At the HSE06 level, the Au$_{\mathrm{Si}}$–Ga$_{\mathrm{Si}}$ complex in Si (charge 0, spin 1, about C3v symmetry, nucleus: Si with 3 Si at 2.34 to 2.37 Å and 1 Ga at 2.39 Å, 4.01 Å from the atom with the most spin, mean of 3 alike) (remark: the ground state is unsure) shows a local spin population from Voronoi analysis of 0.026 electrons, a PAW-sphere s spin population of the atom of 0.002 electrons and a p-projected spin magnetization within the atom's PAW sphere of 0.012 electrons.
According to HSE06, the F$_{\mathrm{O}}$–F$_{\mathrm{O}}$ complex in monoclinic O$_{2}$Zr (charge +1, spin 1/2, on the O site with 3 Zr at a mean 2.09 Å and the O site with 3 Zr at a mean 2.09 Å, about C1 symmetry, nucleus: Zr with 7 O at 2.07 to 2.30 Å, 3.33 Å from the atom with the most spin) has a local spin population from Voronoi analysis of 0.043 electrons, a PAW-sphere s spin population of the atom of 0.003 electrons and a N$_{d}$↑ − N$_{d}$↓ in the atom's PAW sphere of 0.029 electrons.
At the HSE06 level, the Al$_{\mathrm{Zr}}$–W$_{\mathrm{Hf}}$ complex in HfO$_{4}$Zr [Pc, No. 7] (polar orthorhombic phase, Hf and Zr in alternate (001) planes, charge -3, spin 1, about C1 symmetry, nucleus: Zr with 7 O at 2.04 to 2.29 Å, 3.44 Å from the atom with the most spin) shows a local spin population from Voronoi analysis of 0.010 electrons, a PAW-sphere s spin population of the atom of 0.003 electrons and a N$_{d}$↑ − N$_{d}$↓ in the atom's PAW sphere of 0.008 electrons.
According to r²SCAN on HSE06 geometries, the C$_{\mathrm{As}}$–V$_{\mathrm{As}}$ complex in AsGa (charge +1, spin 1/2, about Cs symmetry, nucleus: Ga with 4 As at 2.45 to 2.48 Å, 4.0 Å from the atom with the most spin, mean of 2 alike) (remark: this charge is never the stable one) has a local spin population from Voronoi analysis of 0.015 electrons.
At the DD-PBE0 on HSE06 geometries level, the Mg$_{\mathrm{Hf}}$–Si$_{\mathrm{Hf}}$ complex in ferroelectric orthorhombic HfO$_{2}$ (charge -3, spin 1/2, about C1 symmetry, nucleus: Si with 3 O at 1.67 to 1.70 Å, part of the defect and with the most spin) (remark: the electron may be partly the host's own) shows a local spin population from Voronoi analysis of 0.603 electrons.
According to DD-PBE0 on HSE06 geometries, the S$_{\mathrm{Ge}}$–V$_{\mathrm{Ge}}$ complex in Ge (at the measured lattice, charge +1, spin 1/2, about Cs symmetry, nucleus: Ge with 3 Ge at 2.46 to 2.48 Å, with the most spin) (remark: probably depends on the cell's size; sensitive to the k-mesh) has a local spin population from Voronoi analysis of 0.252 electrons.
According to PBEsol on HSE06 geometries, Fe$_{\mathrm{Si}}$ in zinc-blende GeSi (an ordered alloy, charge 0, spin 2, about C3v symmetry, nucleus: Ge with 3 Si at 2.39 to 2.40 Å and 1 Fe at 2.47 Å, 2.47 Å from the atom with the most spin) (remark: not a gapped ground state in this method) has a local spin population from Voronoi analysis of -0.002 electrons.
At the HSE06 level, Pd on Si's site in β-Si3N4 [P63/m] (charge +1, spin 1/2, about Cs symmetry, nucleus: Pd with 4 N at 1.83 to 1.98 Å, part of the defect and with the most spin) shows a local spin population from Voronoi analysis of 0.338 electrons, a PAW-sphere s spin population of the atom of -0.003 electrons, a p-projected spin magnetization within the atom's PAW sphere of 0.041 electrons, a N$_{d}$↑ − N$_{d}$↓ in the atom's PAW sphere of 0.270 electrons and a f-electron spin density integrated over the atomic PAW sphere of 0.002 electrons.
At the r²SCAN on HSE06 geometries level, substitutional vanadium on the silicon site adjacent to a carbon interstitial in 4H-CSi (4H polytype, charge 0, spin 1/2, on the quasi-cubic site of Si, about Cs symmetry, nucleus: Si with 4 C at 1.85 to 1.89 Å, 3.33 Å from the atom with the most spin, mean of 2 alike) shows a local spin population from Voronoi analysis of 0.037 electrons.
At the r²SCAN on HSE06 geometries level, the Zr$_{\mathrm{La}}$–O$_{\mathrm{i}}$ complex in A-La$_{2}$O$_{3}$ (charge 0, spin 1/2, about Cs symmetry, nucleus: La with 7 O at 2.28 to 2.78 Å, 5.51 Å from the atom with the most spin) (remark: this charge is never the stable one) shows a local spin population from Voronoi analysis of 0.001 electrons.
At the HSE06 level, Ag on Zn's site next to In on Zn's site in wurtzite ZnO [P63mc] (charge +1, spin 1/2, about C1 symmetry, nucleus: Zn with 4 O at 1.95 to 1.99 Å, 3.05 Å from the atom with the most spin) shows a local spin population from Voronoi analysis of 0.005 electrons, a PAW-sphere s spin population of the atom of -0.002 electrons, a p-projected spin magnetization within the atom's PAW sphere of -0.001 electrons and a N$_{d}$↑ − N$_{d}$↓ in the atom's PAW sphere of 0.006 electrons.
According to HSE06, Mn$_{\mathrm{Ti}}$ in anatase O$_{2}$Ti (charge -1, spin 2, about D2d symmetry, nucleus: Mn with 6 O at 1.90 to 2.02 Å, part of the defect and with the most spin) has a local spin population from Voronoi analysis of 3.722 electrons, a PAW-sphere s spin population of the atom of 0.016 electrons, a p-projected spin magnetization within the atom's PAW sphere of 0.027 electrons and a N$_{d}$↑ − N$_{d}$↓ in the atom's PAW sphere of 3.675 electrons.
According to r²SCAN on HSE06 geometries, Al on Si's site next to interstitial H in ZrSiO4 [I41/amd] (charge -1, spin 1/2, about C1 symmetry, nucleus: O with 1 Si at 1.61 Å and 2 Zr at 2.21 to 2.22 Å, 2.22 Å from the atom with the most spin) (remark: this charge is never the stable one) has a local spin population from Voronoi analysis of 0.027 electrons.
According to r²SCAN on HSE06 geometries, Co$_{\mathrm{C}}$ in diamond (C) (charge 0, spin 1/2, about C2v symmetry, nucleus: C with 4 C at 1.54 to 1.55 Å, 2.99 Å from the atom with the most spin, mean of 4 alike) has a local spin population from Voronoi analysis of 0.005 electrons.
At the r²SCAN on HSE06 geometries level, the Se$_{\mathrm{P}}$–V$_{\mathrm{In}}$ complex in InP (charge -1, spin 1/2, about Cs symmetry, nucleus: Se with 3 In at 2.64 to 2.66 Å, part of the defect, 4.17 Å from the atom with the most spin) shows a local spin population from Voronoi analysis of 0.004 electrons.
At the PBEsol on HSE06 geometries level, the Hf$_{\mathrm{Y}}$–Hf$_{\mathrm{Y}}$ complex in bixbyite O$_{3}$Y$_{2}$ (charge -1, spin 1/2, on the Y site with 6 O at a mean 2.28 Å and the Y site with 6 O at a mean 2.28 Å, about C1 symmetry, nucleus: Y with 6 O at 2.27 to 2.39 Å, with the most spin) shows a local spin population from Voronoi analysis of 0.159 electrons.
According to HSE06, Si$_{\mathrm{B}}$ in hexagonal BN (at the measured lattice, charge 0, spin 1/2, about C3v symmetry, nucleus: Si with 3 N at 1.69 Å, part of the defect and with the most spin) has a local spin population from Voronoi analysis of 0.582 electrons, a PAW-sphere s spin population of the atom of 0.089 electrons, a p-projected spin magnetization within the atom's PAW sphere of 0.177 electrons and a N$_{d}$↑ − N$_{d}$↓ in the atom's PAW sphere of 0.014 electrons.
At the r²SCAN on HSE06 geometries level, Tc$_{\mathrm{Al}}$ in sapphire (Al$_{2}$O$_{3}$) (charge +1, spin 3/2, about C3 symmetry, nucleus: O with 3 Al at 1.86 to 2.01 Å and 1 Tc at 1.96 Å, 1.96 Å from the atom with the most spin, mean of 3 alike) shows a local spin population from Voronoi analysis of 0.121 electrons.
According to PBEsol on HSE06 geometries, Co$_{\mathrm{Al}}$ in AlN (charge -2, spin 1, about C1 symmetry, nucleus: Co with 4 N at 2.06 to 2.14 Å, part of the defect and with the most spin) has a local spin population from Voronoi analysis of 1.833 electrons.
According to HSE06, the Ga$_{\mathrm{Sn}}$–In$_{\mathrm{Sn}}$ complex in tetragonal rutile O$_{2}$Sn (charge -1, spin 1/2, about Cs symmetry, nucleus: Sn with 6 O at 2.01 to 2.16 Å, 2.16 Å from the atom with the most spin) has a local spin population from Voronoi analysis of -0.006 electrons, a PAW-sphere s spin population of the atom of -0.004 electrons, a p-projected spin magnetization within the atom's PAW sphere of -0.007 electrons, a N$_{d}$↑ − N$_{d}$↓ in the atom's PAW sphere of -0.002 electrons and a f-electron spin density integrated over the atomic PAW sphere of 0.001 electrons.
At the DD-PBE0 on HSE06 geometries level, the Al$_{\mathrm{Ga}}$–Mn$_{\mathrm{Ga}}$ complex in GaN (charge 0, spin 2, about Cs symmetry, nucleus: Mn with 4 N at 1.95 to 2.02 Å, part of the defect and with the most spin) shows a local spin population from Voronoi analysis of 3.761 electrons.
At the PBEsol on HSE06 geometries level, Ge$_{\mathrm{P}}$ in GaP (charge 0, spin 1/2, about C1 symmetry, nucleus: P with 4 Ga at 2.36 to 2.39 Å, 3.81 Å from the atom with the most spin) (remark: sensitive to the k-mesh) shows a local spin population from Voronoi analysis of 0.042 electrons.
According to DD-PBE0 on HSE06 geometries, the Al$_{\mathrm{Si}}$–V$_{\mathrm{O}}$ complex in zircon-type HfO$_{4}$Si (charge 0, spin 1/2, about Cs symmetry, nucleus: Si with 4 O at 1.63 to 1.65 Å, 5.46 Å from the atom with the most spin) has a local spin population from Voronoi analysis of 0.004 electrons.